Simulation summary

r2SCAN+rVV10 gives a full inhibitor layer of CF3C2H4SH (bound by CF3C2H4SH + NH2* → C3H4SF3* + NH3) on NH2/NH-terminated amorphous Si3N4 (4.3 NH2/nm², 4.3 NH/nm²) (1.16 nm² cell, 3.4 molecules per nm²) (remark: one patch of a glass that a learned potential made; the slab has a lower form; this layer may not form) an average sulfur–silicon distance for the bonds that attach the adsorbate to the surface of 2.15 Å, a mean net Bader charge of the largest adsorbed fragment per molecule of -0.72 e and a change in the surface-normal dipole moment per cell compared with the uninhibited surface, positive if its positive end is on the vacuum side of -1.11 e Å.